{"compound": "oxygen interstitial defect in a-In-Zn-O, In/Zn = 2/1", "system": "peroxide site, distances for charge 0: r(In–O_a) = 2.11, 2.23 Å, r(Zn–O_b) = 1.97 Å, r(In–O_b) = 2.20 Å", "method": "r2SCAN meta-GGA", "remark": "a learned potential made the glass; not checked against measurements, and a related check on crystals missed; one site in one model", "transition level above valence band (0/-2) [eV]": 0.63}
{"compound": "Al(N(CH3)2)(Me-amd) adsorbed on Al-terminated θ-CuAl2(001)", "system": "Me-amd: N,N'-dimethylacetamidinate", "method": "rev-vdW-DF2", "shortest bond from adsorbate Al to surface Al [Å]": 2.54, "shortest bond from adsorbate Al to surface Cu [Å]": 2.54, "shortest bond from adsorbate N to surface Al [Å]": 1.96, "shortest bond from adsorbate C to surface Al [Å]": 2.10, "longest Al-N bond length within the adsorbate [Å]": 1.95, "longest C-N bond length within the adsorbate [Å]": 1.55}
{"compound": "wurtzite AlN", "space_group": "P63mc", "system": "interstitial Al, charge 0, spin 1/2, about Cs symmetry, nucleus: Al with 4 N at 1.87 to 1.91 Å, 2.83 Å from the atom with the most spin", "method": "DD-PBE0 on HSE06 geometries", "remark": "the isotropic part lacks core polarization", "isotropic ²⁷Al hyperfine coupling a [MHz]": 18.2, "axial ²⁷Al hyperfine coupling b (A∥ = a + 2b) [MHz]": 1.09}
{"compound": "self-supporting (100)-cut sheet of tetragonal anatase (I41/amd) TiO2 made up of 9 layers of cations", "system": "no adsorbates", "method": "PBEsol on r²SCAN+rVV10 geometries", "remark": "not checked against measurements; these methods wrongly put other TiO2 phases below rutile", "energy relative to the bulk rutile (P42/mnm) phase [meV per cation]": 114.9, "energy of the crystal that it was cut from relative to the bulk rutile (P42/mnm) phase [meV per cation]": -63.4}
{"compound": "cubic molybdenum (Mo)", "space_group": "Im-3m, #229", "system": "vacancy-mediated rhodium diffusion, occupying the Mo lattice site, associated with a missing Mo atom", "method": "RPBE on r²SCAN geometries", "remark": "not checked against measurements", "migration barrier (in all three dimensions) [eV]": 1.16, "top of the highest hop in which the guest moves (above the lowest guest-vacancy pair) [eV]": 0.78, "solute-vacancy binding energy (positive if they attract) [eV]": 0.50}
{"compound": "α-gallia", "system": "gallium-site indium, neutral defects at 1e20 cm⁻³", "method": "PBEsol (partly with r²SCAN force constants) + T-matrix and Boltzmann transport", "remark": "the same calculation in r2SCAN missed its lab check", "mean phonon-defect scattering rate from the mass change alone (1.5 THz) [ns⁻¹]": 0.14, "mean phonon-defect scattering rate from the mass change alone (2 THz) [ns⁻¹]": 0.57, "mean phonon-defect scattering rate from the mass change alone (3 THz) [ns⁻¹]": 7.9, "mean phonon-defect scattering rate from the mass change alone (4 THz) [ns⁻¹]": 26, "mean phonon-defect scattering rate from the mass change alone (6 THz) [ns⁻¹]": 20, "mean phonon-defect scattering rate from the mass change alone (8 THz) [ns⁻¹]": 18}
{"compound": "initially clean W(110) with 10.6 F atoms added per nm²", "system": "recoil ejection of F from the surface, outermost surface F, 2-fold coordinated to W, kicked straight out along the normal, lateral cell area 0.85 nm², 0 K", "method": "PBEsol on r²SCAN geometries", "remark": "the same calculation in r2SCAN missed its lab check on differences between elements' cohesive energies", "frozen-atom removal energy (to take neutral F far away with every atom frozen) [eV]": 5.58}
{"compound": "Si(111) with a monolayer of F (one on each outermost Si atom)", "system": "etch step (*Si)SiF3 + H2O(g) → *SiH + SiF3(OH)(g) (H2O breaking the last Si-Si back bond; once the site has reacted with 2 F2), supercell cross-section 1.15 nm²", "method": "RPBE//r²SCAN+rVV10", "remark": "not checked against measurements; an adsorbed atom starts beneath the surface", "adsorption energy before reaction (negative if bound) [eV]": 0.15}
{"compound": "CH3OH* → CH3* + OH* on Al/Ni-terminated NiAl(110)", "method": "harmonic transition-state theory on optB88-vdW//rev-vdW-DF2", "remark": "the same calculation in rev-vdW-DF2 missed its lab check on barriers; a structure isn't fully relaxed", "log10 of the forward rate constant in s⁻¹ (200 °C)": 2.2, "log10 of the forward rate constant in s⁻¹ (300 °C)": 4.3, "log10 of the forward rate constant in s⁻¹ (400 °C)": 5.8, "log10 of the backward rate constant in s⁻¹ (300 °C, per site at unit coverages)": 0.4, "log10 of the reaction probability per collision from the gas (300 °C)": -5.5}
{"compound": "gas-phase reaction [Pb(OEt)2]2 → 2 Pb(OEt)2", "method": "a collision-limit estimate on CCSD(T)//PBE0-D3(BJ)", "remark": "not checked against measurements", "log10 of an upper bound on the high-pressure rate constant in s⁻¹ (200 °C)": 0.0, "log10 of an upper bound on the high-pressure rate constant in s⁻¹ (300 °C)": 3.4, "log10 of an upper bound on the high-pressure rate constant in s⁻¹ (400 °C)": 5.8}
{"compound": "dissociative attachment process e + HfClBr → Br + HfCl⁻ in the gas phase", "method": "B2GP-PLYP-D3(BJ)//ωB97X-D3(BJ)", "remark": "not checked against measurements", "thermochemical threshold energy at 0 K [eV]": 4.24}
{"compound": "3-atom Al cluster on the Ir(111) surface", "system": "most stable structure located, not reacted with the substrate", "method": "DFT (PBEsol)", "remark": "the same calculation in r2SCAN+rVV10 missed its lab check", "binding energy per atom against isolated adatoms (positive if bound) [eV]": 0.17, "energy to detach one atom as an isolated adatom [eV]": 0.44, "energy per atom relative to the bulk metal [eV]": -1.07, "binding energy per atom against free atoms (positive if bound) [eV]": 4.88}